Simulation summary

| Formula | Symmetry | System | Theory | Result |
|---|---|---|---|---|
| Mg₅Ga₆ | Cmmm | - | DFT (r2SCAN) | volume 19.7 A^3/atom |
| ZnPdF6 | R-3 | - | DFT (r2SCAN) | formation energy per atom -1.90 eV per atom |
| Gd3CuO6 | P-1 | - | r²SCAN+U with independent particles and r²SCAN+U's gap | polarization-dependent absorption edge shift 0.11 eV; electronic contribution to the relative permittivity at the independent-particle level 6.18; α(589 nm) 18.77 per μm; theoretical maximum solar cell efficiency for a film 30 nm thick 9.5 % |
| ScHfN₂ | R3̄m | - | DFT (r2SCAN) | formation energy per atom -2.13 eV per atom |
| PrPtAl | P-62m | - | DFT (r2SCAN) | relative spread of the superconducting gap Δk across the Fermi surface in r2SCAN 43 %; clean-limit coherence length (r2SCAN) 57 nm; clean-limit London penetration depth 84 nm; λ⟨ω²⟩ (r2SCAN) 188 meV²; logarithmic average phonon frequency ω_log in r2SCAN 11.7 meV |
| NaIrGe₂As | I4mm | - | DFT (r2SCAN) | net magnetization 0.00 μB per atom |
| ScHfRu2 | Fm-3m | - | r²SCAN, with independent particles | film k at 193 nm 3.08; 193 nm refractive index (RI) of the film 1.54; film thickness required to reach an optical density of 3 at 193 nm 35 nm |
| Ag2HgGeSeS3 | Pmn21 | (010) surface | DFT (r2SCAN) | ionization potential 5.49 eV |